Within DFT-r2SCAN, an O vacancy with added 2 H near the interface of amorphous Al2O3 on bixbyite In2O3(001) (5.2 Å into the amorphous Al2O3 from interface 1) (remark: one site in one model; shallow levels aren't counted; the passivant doesn't stay bonded at the defect; includes a wider rearrangement of the stack) is found to have a stable charge state with the Fermi level at the valence band maximum of bixbyite In2O3 of 4 e and an energetically favored defect charge for a Fermi energy at the bottom of the bixbyite In2O3 conduction band of 2 e.

diffusion of the Mo vacancy along the coincidence interface of tetragonal MoSi2(110) with β-Si3N4(0001) (matched at 3:1 surface cells, rotated by 29.9°, Si3N4 strained by 3.1% and 2.8%) was studied in DFT-r2SCAN (remark: this method missed its lab check; an idealized interface), where its ΔEm ([-111]) equals 3.28 eV, its in-plane hopping barrier perpendicular to [-111] equals 3.28 eV, its lowest activation energy for migration along the boundary minus that in the bulk equals -2.62 eV and its migration barrier in the easiest direction minus the bulk's, plus the segregation energy equals -4.76 eV.